Task: estimate the transition-state theory on r²SCAN+rVV10 (no better than guessing on published processes) result for the initial uptake of bis(ethylcyclopentadienyl)ruthenium after the inhibitor bis(dimethylamino)dimethylsilane (100 Pa; a full layer wherever it stays) on bare Cu(111) versus methylated amorphous SiO2 (a model of SiOCH), with 2.8 Si-CH3 and 1.4 OH per nm² (precursor at 10 Pa) (remark: this method missed its lab check on sticking probabilities; first steps on ideal surfaces, not a film's selectivity; one patch of a glass that a learned potential made; the limits are for a further step that takes 1 s or no time; the slab may have a lower form; this approach missed its lab check on selectivity; uptake on Cu(111) may be too high; uptake on SiOCH may be too high).
Answer: lower bound on the orders of magnitude by which uptake is faster on Cu(111) than on SiOCH at 150 °C 25.7 and upper limit of the log10 uptake-rate ratio Cu(111)/SiOCH at 150 °C 28.1